DFT results

With MACE-MPA-0+D3(BJ) (machine-learned potential), we obtain for Cs2MgBrCl3 (Immm) an E_f of -2.1 eV atom⁻¹.
Calculations on Ti2Pt3Zn intermetallic (C2/m) with HSE06 hybrid DFT (remark: doubtful: it includes the strain energy of another functional's geometry) yield an E_f of -1.0 eV atom⁻¹.
Calculations on an ultrathin sheet of ilmenite SnTiO3 (1L nanosheet) with HSE06 hybrid DFT (remark: doubtful: it includes the strain energy of another functional's geometry) yield an E_f of -2.5 eV atom⁻¹.
With GGA-PBEsol, we obtain for CsNaLi4Bi2 intermetallic (P3m1) an E_f of -0.5 eV atom⁻¹.
With GGA-PBEsol, we obtain for MgHf3Ti2Ni6 intermetallic (Immm) an E_f of -0.4 eV atom⁻¹.
Calculations on Cd4SnGe3As8 (I-4m2) with WC (remark: doubtful: it includes the strain energy of another functional's geometry) yield an E_f of 0.0 eV atom⁻¹.
Calculations on Al2SiS (I-42d) with MACE-MPA-0 (machine-learned potential) yield an E_f of -0.4 eV atom⁻¹.
Calculations on La2Y3 intermetallic (R-3m) with r2SCAN meta-GGA yield an E_f of 0.0 eV atom⁻¹.
With HSE06 hybrid DFT, we obtain for Ca2LaInSe2S2 (P2/m) an E_f of -1.8 eV atom⁻¹.
Calculations on the nickel gallium antimonide Ni5Ga2Sb (I4/mmm) with DFT-LDA (remark: doubtful: it includes the strain energy of another functional's geometry) yield an E_f of -0.3 eV atom⁻¹.
With HSE06 hybrid DFT, we obtain for magnesium orthovanadate (Mg3V2O8) (Cmce) an E_f of -2.7 eV atom⁻¹.
With HSE06 hybrid DFT, we obtain for Ti2TaRu6Al3 intermetallic (P-3m1) (remark: doubtful: it includes the strain energy of another functional's geometry) an E_f of -1.0 eV atom⁻¹.